| crystal | symmetry | system | method | remark | result |
|---|---|---|---|---|---|
| amorphous In-Ga-Zn oxide (In:Ga:Zn = 3:2:1) | - | O atom (bonded to 3 In; 3.08 Å from the defect) at an O vacancy holding one H (charge +1; as H on metal; the missing O was bonded to 2 In, 1 Ga and 1 Zn; nearest metals Ga at 1.9 Å, Zn at 2.5 Å, In at 2.7 Å, In at 3.1 Å and In at 3.6 Å) | LAK on r2SCAN geometries | such values missed their lab check; a learned potential made the glass | ¹⁷O quadrupole coupling constant (C_Q) 4.76 MHz |
| amorphous indium gallium zinc oxide with an atomic ratio of In:Ga:Zn = 2:2:1 | - | Zn atom (bonded to 4 O; to 3 O without the defect; 2.39 Å from the defect) at interstitial H (charge +1; as a hydroxyl; nearest metals Zn at 2.4 Å, In at 2.4 Å, Zn at 2.6 Å, Ga at 2.7 Å and Zn at 2.9 Å) | HSE06 on r2SCAN geometries | such values missed their lab check; a learned potential made the glass | zinc-67 quadrupolar coupling C_Q 23.3 MHz |
| SiO2 on Si(110) | - | Si atom (bonded to 3 O at 1.60 to 1.64 Å and 1 Si at 2.42 Å; 1.2 Å from the defect's centre; 1.8 Å into the amorphous SiO2 from the interface) at an O vacancy (charge 0; 0.6 Å into the amorphous SiO2 from the interface) in a stack | PBEsol ΔSCF on HSE06 geometries | atoms' shifts narrowly missed their lab check; one small model of the interface; the frozen core made Si's shifts 12% too large in test molecules; includes this model's interface dipole | silicon 2p core-electron binding energy relative to its average inside the Si with the defect absent 2.38 eV; initial-state Si 2p CLS vs. the mean line of the defect-free Si interior 1.14 eV; total minus initial-state Si 2p binding energy shift, both relative to the interior average of the defect-free Si 1.24 eV |
| CH$_3$CHCH$_2$* → CH$_3$CHCH* + H* on Ru(0001) | - | - | r2SCAN+rVV10//rev-vdW-DF2 | the same calculation in rev-vdW-DF2 missed its lab check | E$_a$ from the adsorbed reactant 0.24 eV; transition-state energy referenced to the vapour-phase reactant -1.50 eV |
| complexation equilibrium [Pb(H$_2$O)$_6$]²⁺ + C$_6$H$_4$O$_2$²⁻ ⇌ [Pb(C$_6$H$_4$O$_2$)(H$_2$O)$_2$] + 4 H$_2$O in water | - | ligand, in any protonation state: catecholate | PBE0-D3(BJ)/SMD//B3LYP-D4 with 12 explicit outer waters | the same calculation in ωB97M-V/SMD missed its lab check; the method's mean absolute error on like measurements is 2.2 log units | decadic logarithm of the complexation constant at 25 °C 16.4 |
| HI adsorbed on bare Ge(100), with buckled dimers (p(2×2)) | - | coverage 0.78 per nm², reacted: split into I (on Ge) and H (on Ge), 1 I-H bond opened | HSE06-D3//r2SCAN+rVV10 | the same calculation in r2SCAN+rVV10 missed its lab check | reactive chemisorption energy, gas-phase reference (negative = exothermic) -2.35 eV |
| α-quartz silicon(IV) oxide | P3$_2$21 | substitutional Ge impurity at the Si site (GeSi) | r2SCAN | - | net atomic charge of Ge from Bader analysis, defect charge state 0 2.59 e; net atomic charge of Ge from Bader analysis, defect charge state -2 1.44 e |
| alpha-aluminum(III) oxide | - | F diffusing interstitially, path: the lowest for long-range travel within one plane, charge +1 | r2SCAN | not checked against measurements | activation energy for migration 1.91 eV |